Computed values

[HSE06 on r2SCAN geometries] amorphous oxide with a metal composition of In:Ga:Zn = 1:4:1, Ga atom (bonded to 5 O; to 4 O without the defect; 3.73 Å from the defect) at an O vacancy holding one H (charge -1; as H on metal; the missing O was bonded to 3 Ga; nearest metals Ga at 1.5 Å, Ga at 1.6 Å, Ga at 2.1 Å, Ga at 2.7 Å and Ga at 3.4 Å) (remark: such values missed their lab check; a learned potential made the glass; metals trap two of the electrons, and in HSE06 such forms are almost never as stable as charge +1): NQCC C_Q for Ga-71 = -20.4 MHz
[HSE06 on r2SCAN geometries] low-density a-InGaZnO4 (ρ = 4.75 g/cm³), Ga atom (bonded to 4 O; 2.89 Å from the defect) at an O vacancy (charge +2; the missing O was bonded to 1 In, 1 Ga and 1 Zn; nearest metals Zn at 2.0 Å, In at 2.3 Å, Ga at 2.9 Å, Zn at 3.2 Å and Ga at 3.3 Å) (remark: such values missed their lab check; a learned potential made the glass): NQCC C_Q for Ga-71 = 26.4 MHz
[DFT-r2SCAN] amorphous oxide with a metal composition of In:Ga:Zn = 1:3:2, Ga atom (bonded to 4 O at 1.83 to 1.88 Å) (the higher in coupling of 2 such), pristine, quenched model 1 (remark: such values missed their lab check; a learned potential made the glass): NQCC C_Q for Ga-71 = -14.8 MHz, quadrupolar asymmetry parameter ηQ = 0.53
[HSE06 on r2SCAN geometries] amorphous InGaO_x (In/Ga = 3/1), Ga atom (bonded to 5 O at 1.87 to 2.02 Å), pristine, quenched model 1 (remark: such values missed their lab check; a learned potential made the glass): NQCC C_Q for Ga-71 = 17.0 MHz
[HSE06 on r2SCAN geometries] amorphous oxide with a metal composition of In:Ga:Zn = 2:1:1, Ga atom (bonded to 4 O; 2.33 Å from the defect) at an O vacancy holding two H (charge +2; as one H on metal and a hydroxyl; the missing O was bonded to 1 In, 1 Ga and 2 Zn; nearest metals In at 1.8 Å, Zn at 2.0 Å, Zn at 2.2 Å, Ga at 2.4 Å and Zn at 3.6 Å) (remark: such values missed their lab check; a learned potential made the glass): NQCC C_Q for Ga-71 = 21.2 MHz
[LAK on r2SCAN geometries] amorphous InGaO_x (In/Ga = 1/2), Ga atom (bonded to 4 O; 2.44 Å from the defect) at interstitial H (charge +1; as a hydroxyl; nearest metals Ga at 2.4 Å, In at 2.5 Å, Ga at 2.6 Å, In at 2.7 Å and Ga at 2.8 Å) (remark: such values missed their lab check; a learned potential made the glass): NQCC C_Q for Ga-71 = -7.9 MHz
[r2SCAN with semicore states] amorphous oxide with a metal composition of In:Ga:Zn = 1:1:2, Ga atom (bonded to 6 O at 1.92 to 2.17 Å), pristine, quenched model 2 (remark: such values missed their lab check; a learned potential made the glass): NQCC C_Q for Ga-71 = -9.3 MHz
[DFT-r2SCAN] amorphous oxide with a metal composition of In:Ga:Zn = 4:2:3, Ga atom (bonded to 5 O at 1.89 to 2.01 Å), pristine, quenched model 4 (remark: such values missed their lab check; a learned potential made the glass): NQCC C_Q for Ga-71 = 13.2 MHz, quadrupolar asymmetry parameter ηQ = 0.74
[LAK on r2SCAN geometries] amorphous In-Ga-Zn oxide (In:Ga:Zn = 2:2:1), Ga atom (bonded to 4 O at 1.80 to 1.89 Å), defect-free, quenched sample 3 (remark: such values missed their lab check; a learned potential made the glass): NQCC C_Q for Ga-71 = 19.8 MHz
[LAK on r2SCAN geometries] amorphous oxide with a metal composition of In:Ga:Zn = 1:2:1, Ga atom (bonded to 4 O; 3.49 Å from the defect) at an O vacancy (charge +2; the missing O was bonded to 1 In, 1 Ga and 1 Zn; nearest metals Zn at 2.1 Å, Ga at 2.7 Å, In at 2.9 Å, Zn at 3.4 Å and Ga at 3.5 Å) (remark: such values missed their lab check; a learned potential made the glass; includes a lasting rearrangement of the glass): NQCC C_Q for Ga-71 = 9.8 MHz
[LAK on r2SCAN geometries] amorphous Ga-Zn oxide (Ga:Zn = 2:1), Ga atom (bonded to 4 O at 1.82 to 1.91 Å), defect-free, quenched sample 2 (remark: such values missed their lab check; a learned potential made the glass): NQCC C_Q for Ga-71 = 22.4 MHz
[DFT-r2SCAN] amorphous oxide with a metal composition of In:Ga:Zn = 1:3:6, Ga atom (bonded to 4 O; 2.25 Å from the defect) at interstitial H (charge -1; as H on metal; nearest metals Ga at 1.6 Å, Ga at 2.3 Å, Zn at 2.6 Å, Zn at 3.1 Å and Zn at 3.3 Å) (remark: such values missed their lab check; a learned potential made the glass; usually not the lowest form at this charge): NQCC C_Q for Ga-71 = -21.3 MHz, quadrupolar asymmetry parameter ηQ = 0.55
[LAK on r2SCAN geometries] amorphous oxide with a metal composition of In:Ga:Zn = 2:1:3, Ga atom (bonded to 4 O; 3.43 Å from the defect) at an O vacancy (charge +2; the missing O was bonded to 2 In, 1 Ga and 1 Zn; nearest metals In at 2.2 Å, Ga at 2.3 Å, In at 2.3 Å, Zn at 2.9 Å and Zn at 3.4 Å) (remark: such values missed their lab check; a learned potential made the glass; includes a lasting rearrangement of the glass; the sign means little, as η is near 1): NQCC C_Q for Ga-71 = -17.8 MHz
[DFT-r2SCAN] amorphous In-Ga oxide (In:Ga = 1:5), Ga atom (bonded to 4 O; 3.68 Å from the defect) at interstitial H (charge -1; as a hydroxyl; nearest metals Ga at 2.4 Å, Ga at 2.7 Å, In at 2.7 Å, Ga at 2.9 Å and Ga at 3.6 Å) (remark: such values missed their lab check; a learned potential made the glass; metals trap two of the electrons, and in HSE06 such forms are almost never as stable as charge +1; includes a lasting rearrangement of the glass): NQCC C_Q for Ga-71 = 15.8 MHz, quadrupolar asymmetry parameter ηQ = 0.58
[HSE06 on r2SCAN geometries] amorphous Ga2O3, Ga atom (bonded to 4 O; 3.54 Å from the defect) at an O vacancy holding two H (charge +2; as one H on metal and a hydroxyl; the missing O was bonded to 3 Ga; nearest metals Ga at 1.8 Å, Ga at 1.9 Å, Ga at 2.4 Å, Ga at 3.1 Å and Ga at 3.5 Å) (remark: such values missed their lab check; a learned potential made the glass): NQCC C_Q for Ga-71 = 34.7 MHz
[DFT-r2SCAN] amorphous oxide with a metal composition of In:Ga:Zn = 3:1:2, Ga atom (neighbours O at 1.89, 1.90, 1.91 and 1.96 Å; H at 1.68 Å; nearest metal Zn at 3.04 Å; 1.68 Å from the defect) at interstitial H (charge -1; as H on metal; nearest metals Ga at 1.7 Å, In at 1.9 Å, Zn at 2.2 Å, Ga at 3.0 Å and In at 3.4 Å) (remark: such values missed their lab check; a learned potential made the glass; the structure isn't a minimum in HSE06; usually not the lowest form at this charge): NQCC C_Q for Ga-71 = 7.9 MHz, quadrupolar asymmetry parameter ηQ = 0.66
[LAK on r2SCAN geometries] amorphous Ga-Zn oxide (Ga:Zn = 5:1), Ga atom (bonded to 4 O; to 5 O without the defect; 3.09 Å from the defect) at interstitial H (charge -1; as a hydroxyl; nearest metals Ga at 2.6 Å, Zn at 2.7 Å, Ga at 3.1 Å, Ga at 3.2 Å and Ga at 3.3 Å) (remark: such values missed their lab check; a learned potential made the glass; metals trap two of the electrons, and in HSE06 such forms are almost never as stable as charge +1; includes a lasting rearrangement of the glass): NQCC C_Q for Ga-71 = 18.5 MHz
[HSE06 on r2SCAN geometries] amorphous oxide with a metal composition of In:Ga:Zn = 5:1:6, Ga atom (with a share of the trapped electrons; neighbours O at 1.92, 1.93 and 1.94 Å; nearest metal Zn at 2.46 Å; 1.74 Å from the defect) at an O vacancy (charge 0; the missing O was bonded to 1 In, 1 Ga and 1 Zn; nearest metals Zn at 1.5 Å, Ga at 1.7 Å, In at 2.7 Å, Zn at 3.2 Å and Zn at 3.4 Å) (remark: such values missed their lab check; a learned potential made the glass; it may ionize in a larger cell): NQCC C_Q for Ga-71 = -17.3 MHz, quadrupolar asymmetry parameter ηQ = 0.75
[DFT-r2SCAN] amorphous In-Ga oxide (In:Ga = 1:1), Ga atom (bonded to 4 O; 3.57 Å from the defect) at an O vacancy (charge +2; the missing O was bonded to 2 In and 1 Ga; nearest metals Ga at 2.5 Å, In at 2.5 Å, In at 2.6 Å, Ga at 2.7 Å and In at 3.4 Å) (remark: such values missed their lab check; a learned potential made the glass): NQCC C_Q for Ga-71 = 26.8 MHz, quadrupolar asymmetry parameter ηQ = 0.34
[DFT-r2SCAN] amorphous GaZnO_x (Ga/Zn = 1/2), Ga atom (bonded to 4 O; 3.57 Å from the defect) at an O vacancy holding two H (charge +2; as one H on metal and a hydroxyl; the missing O was bonded to 1 Ga and 3 Zn; nearest metals Ga at 1.9 Å, Zn at 1.9 Å, Zn at 2.1 Å, Zn at 2.8 Å and Zn at 3.3 Å) (remark: such values missed their lab check; a learned potential made the glass): NQCC C_Q for Ga-71 = 19.3 MHz, quadrupolar asymmetry parameter ηQ = 0.68